First-principles data

rock salt CoO [Fm-3m, #225] / PBE+U / highest magnetic moment on any atom: 2.55 μB / magnetization: 0.00 T / magnetic energy difference ΔE = E<sub>other</sub> − E<sub>FM</sub> (lowest-energy other order): -86 meV per magnetic atom; vs measured: ordered moment 3.8 μB (rock salt, for Co)
BaCdBi<sub>2</sub> [I4/mmm, #139] / r2SCAN / rigidity modulus: 21 GPa / E-modulus: 53 GPa
Cd<sub>2</sub>Co<sub>3</sub>O<sub>8</sub> [P-1, #2] / r2SCAN+U / density: 6.25 g/cm³ / signed distance to the hull of all other phases (positive above): 35 meV atom⁻¹
Lu<sub>4</sub>W<sub>3</sub>Mo<sub>3</sub>O<sub>24</sub> [C2, #5] / DD-RSH-CAM with spin-orbit coupling / theoretical energy by which the lowest direct gap exceeds the band gap with the DD-RSH-CAM functional: 0.03 eV
Li<sub>2</sub>Cu<sub>2</sub>O<sub>3</sub> [Immm, #71] / r2SCAN / volume per atom: 10.8 A^3/atom
NaZnN [Cmme, #67] / r2SCANh / volume per atom: 14.9 A^3/atom
Ba<sub>2</sub>ZnAs<sub>2</sub> [Ibam, #72] / r2SCAN / density: 5.29 g/cm³ / signed distance to the hull of all other phases (positive above): -64 meV atom⁻¹ / energy of cohesion: 3.42 eV/atom
Na6O(SO3)(SO4) [R3m] / r2SCAN / theoretical band gap: 4.04 eV
LiCuF4 [P21/c] / HSE06 / theoretical minimum vertical gap between the valence and conduction bands: 3.46 eV
ThPt<sub>5</sub>Ge [R-3m, #166] / r2SCAN / volume per atom: 17.8 A^3/atom
MnFeGeO5 [C2/c] / a learned potential, which relaxed it where DFT didn't / MLIP-relaxed volume: 11.76 A^3/atom / MLIP formation energy of the MLIP-relaxed structure: -1.861 eV/atom / ML-predicted energy above hull at the ML-relaxed geometry: 77 meV atom⁻¹
BiCrIrO<sub>6</sub> [P312, #149] / r2SCAN+U / heat of formation: -1.45 eV/atom